monoclinic S<sub>2</sub>Se<sub>6</sub>TaW<sub>3</sub> in Pm was studied in rVV10, where its density of states within about 0.4 eV of the Fermi level equals 0.289 states/eV per atom. Fe6Ga2B in P-62m was studied in HSE06, where its density of states within about 0.4 eV of the Fermi level equals 0.262 states/eV per atom, its spin polarisation near the Fermi level equals -37.62 % and its largest spin moment on one atom equals 2.988 μB. Within HSE06, a neutral Ga-on-Sc antisite (17-fold site) in Sc3Cu6Ga5 in C2/m (28-atom cell) is found to have a density of states within about 0.4 eV of the Fermi level of 0.347 states/eV per atom. Within PBEsol, monoclinic C<sub>4</sub>TaWZr<sub>2</sub> in P2/m is found to have a density of states within about 0.4 eV of the Fermi level of 0.299 states/eV per atom. Within HISS, an arsenic atom occupying a tellurium lattice site (site 4 of 4) in hexagonal Mo<sub>2</sub>NbTe<sub>8</sub>W in P-6m2 (substituted fraction x = 1/32) (remark: doubtful: the cells may differ in a second way, such as a distortion that only some of them made, so their differences needn't come from the stated change) is found to have a density of states within about 0.4 eV of the Fermi level of 0.257 states/eV per atom. Within r2SCAN+rVV10+SOC, a neutral aluminum-site vacancy in rhombohedral AlBaZn<sub>2</sub> in R-3m (32-atom host supercell) is found to have a density of states within about 0.4 eV of the Fermi level of 0.614 states/eV per atom. Within r2SCAN+rVV10+SOC, trigonal Al<sub>9</sub>Cu<sub>4</sub>Ni<sub>2</sub> in P-3m1 is found to have a density of states within about 0.4 eV of the Fermi level of 0.212 states/eV per atom. Within r²SCAN, orthorhombic ordered Zr<sub>0.5</sub>Ti<sub>1.5</sub>Si in Fmm2 is found to have a density of states within about 0.4 eV of the Fermi level of 0.572 states/eV per atom and an energy of mixing from Zr2Si and Ti2Si in the I4/mcm structure of 38.08 meV/atom. Within PBEsol, TiMo5IrAg in Pmm2 is found to have a density of states within about 0.4 eV of the Fermi level of 0.992 states/eV per atom. Within PBEsol, cubic AuNi<sub>4</sub>Pd<sub>7</sub>Zn<sub>4</sub> in Fd-3m (far configuration) is found to have a density of states within about 0.4 eV of the Fermi level of 1.200 states/eV per atom, a spin polarisation near the Fermi level of -29.04 %, a net spin moment of the cell of 2.589 μB and a largest spin moment on one atom of 0.307 μB. Within PBEsol, a hafnium atom occupying a cadmium lattice site in NaCl-type CdSe (x_Hf = 3.7%) is found to have a density of states within about 0.4 eV of the Fermi level of 0.089 states/eV per atom. A neutral tungsten interstitial in rhombohedral C<sub>5</sub>Si<sub>4</sub>W in R3m (40-atom host supercell) was studied in GFN1-xTB (tight binding), where its density of states within about 0.4 eV of the Fermi level equals 0.175 states/eV per atom.